Simulation summary

crystal & case & theory & remark & result \\
\hline
amorphous In-Zn-O with In:Zn = 2:1 & O atom (bonded to 3 In and 2 Zn at 2.18 to 2.35 Å), non-defective cell, melt-quench realization 5 & LAK on r²SCAN geometries & such values missed their lab check; a learned potential made the glass & nuclear quadrupole coupling constant C_Q of ¹⁷O 2.09 MHz \\
amorphous In-Ga-Zn oxide (In:Ga:Zn = 1:1:2) & O atom (bonded to 4 Zn; 3.39 Å from the defect) at interstitial H (charge +1; as a hydroxyl; nearest metals Zn at 2.3 Å, Zn at 2.4 Å, Ga at 2.8 Å, Zn at 3.1 Å and Ga at 3.2 Å) & HSE06 on r²SCAN geometries & such values missed their lab check; a learned potential made the glass & nuclear quadrupole coupling constant C_Q of ¹⁷O -3.00 MHz \\
amorphous In-Ga-O with In:Ga = 1:2 & O atom (bonded to 1 In and 2 Ga; 3.00 Å from the defect) at interstitial H (charge +1; as a hydroxyl; nearest metals Ga at 2.3 Å, Ga at 2.4 Å, In at 2.5 Å, Ga at 3.0 Å and In at 3.0 Å) & LAK on r²SCAN geometries & such values missed their lab check; a learned potential made the glass & nuclear quadrupole coupling constant C_Q of ¹⁷O 4.72 MHz \\
amorphous In-Ga-O with In:Ga = 1:5 & O atom (neighbours Ga at 1.80 Å (which has 4 O), Ga at 1.92 Å (5 O), In at 2.10 Å (5 O); 2.4 Å from the defect) at an O vacancy holding one H (charge -1; as H on metal; the missing O was bonded to 1 In and 2 Ga; nearest metals Ga at 1.6 Å, In at 1.7 Å, Ga at 2.2 Å, Ga at 3.3 Å and In at 3.4 Å) & LAK on r²SCAN geometries & such values missed their lab check; a learned potential made the glass; metals trap two of the electrons, and in HSE06 such forms are almost never as stable as charge +1; includes a lasting rearrangement of the glass & nuclear quadrupole coupling constant C_Q of ¹⁷O 4.88 MHz; EFG asymmetry parameter η 0.85 \\
a-In–Ga–Zn–O with cation ratio In:Ga:Zn = 1:3:6 & O atom (bonded to 1 In, 1 Ga and 1 Zn; 2.50 Å from the defect) at interstitial H (charge +1; as a hydroxyl; nearest metals Zn at 2.5 Å, Zn at 2.5 Å, Zn at 2.6 Å, Ga at 3.1 Å and In at 3.6 Å) & r²SCAN & such values missed their lab check; a learned potential made the glass; includes a lasting rearrangement of the glass; the sign means little, as η is near 1 & nuclear quadrupole coupling constant C_Q of ¹⁷O 2.70 MHz; EFG asymmetry parameter η 0.94 \\
a-In–Ga–Zn–O with cation ratio In:Ga:Zn = 3:2:1 & O atom (bonded to 4 In; 2.77 Å from the defect) at interstitial H (charge -1; as a hydroxyl; nearest metals In at 2.6 Å, Ga at 2.6 Å, In at 2.6 Å, In at 2.6 Å and Ga at 2.9 Å) & HSE06 on r²SCAN geometries & such values missed their lab check; a learned potential made the glass; it may ionize in a larger cell; metals trap two of the electrons, and in HSE06 such forms are almost never as stable as charge +1 & nuclear quadrupole coupling constant C_Q of ¹⁷O 1.37 MHz \\
Ga$_2$O$_3$ in the amorphous phase & O atom (bonded to 3 Ga; 3.63 Å from the defect) at an O vacancy with one H 2.5 Å away (charge -1; as H on metal; the missing O was bonded to 3 Ga; the metals nearest to the vacant site are Ga at 1.1 Å, Ga at 1.6 Å, Ga at 2.5 Å, Ga at 3.1 Å and Ga at 3.4 Å) & LAK on r²SCAN geometries & such values missed their lab check; a learned potential made the glass; metals trap two of the electrons & nuclear quadrupole coupling constant C_Q of ¹⁷O 4.06 MHz \\
a-In–Ga–Zn–O with cation ratio In:Ga:Zn = 1:2:1 & O atom (bonded to 1 In, 1 Ga and 1 Zn; 3.37 Å from the defect) at an O vacancy holding one H (charge -1; as H on metal; the missing O was bonded to 1 In and 2 Zn; nearest metals Zn at 1.7 Å, Zn at 1.9 Å, In at 2.3 Å, Ga at 3.3 Å and Ga at 3.7 Å) & r²SCAN & such values missed their lab check; a learned potential made the glass; metals trap two of the electrons, and in HSE06 such forms are almost never as stable as charge +1 & nuclear quadrupole coupling constant C_Q of ¹⁷O 4.44 MHz; EFG asymmetry parameter η 0.82 \\
a-In–Ga–Zn–O with cation ratio In:Ga:Zn = 4:1:1 & O atom (bonded to 3 In and 1 Zn; 3.99 Å from the defect) at interstitial H (charge -1; as a hydroxyl; nearest metals In at 2.4 Å, Ga at 2.5 Å, In at 2.5 Å, In at 2.6 Å and Zn at 2.7 Å) & LAK on r²SCAN geometries & such values missed their lab check; a learned potential made the glass; it may ionize in a larger cell; metals trap two of the electrons, and in HSE06 such forms are almost never as stable as charge +1; includes a lasting rearrangement of the glass & nuclear quadrupole coupling constant C_Q of ¹⁷O 1.36 MHz \\
a-In–Ga–Zn–O with cation ratio In:Ga:Zn = 3:1:2 & O atom (of a hydroxyl; neighbours Ga at 1.89 Å (which has 5 O), In at 2.27 Å (5 O); H at 0.973 Å; 0.97 Å from the defect) at interstitial H (charge -1; as a hydroxyl; nearest metals Ga at 2.4 Å, Ga at 2.5 Å, In at 2.6 Å, In at 2.7 Å and Zn at 3.2 Å) & LAK on r²SCAN geometries & such values missed their lab check; a learned potential made the glass; it may ionize in a larger cell; metals trap two of the electrons, and in HSE06 such forms are almost never as stable as charge +1 & nuclear quadrupole coupling constant C_Q of ¹⁷O 6.77 MHz; EFG asymmetry parameter η 0.84 \\
amorphous In-Ga-Zn oxide (In:Ga:Zn = 1:3:2) & O atom (bonded to 2 Ga and 1 Zn; 2.87 Å from the defect) at an O vacancy (charge 0; the missing O was bonded to 2 Ga and 2 Zn; nearest metals Zn at 1.5 Å, Ga at 1.5 Å, Zn at 2.3 Å, Ga at 2.3 Å and Ga at 3.5 Å) & LAK on r²SCAN geometries & such values missed their lab check; a learned potential made the glass & nuclear quadrupole coupling constant C_Q of ¹⁷O 4.30 MHz \\
amorphous Ga-Zn-O with Ga:Zn = 1:2 & O atom (bonded to 1 Ga and 3 Zn; 2.97 Å from the defect) at an O vacancy (charge 0; the missing O was bonded to 1 Ga and 2 Zn; nearest metals Zn at 1.3 Å, Ga at 1.6 Å, Zn at 1.7 Å, Zn at 3.4 Å and Ga at 3.5 Å) & HSE06 on r²SCAN geometries & such values missed their lab check; a learned potential made the glass & nuclear quadrupole coupling constant C_Q of ¹⁷O -2.08 MHz \\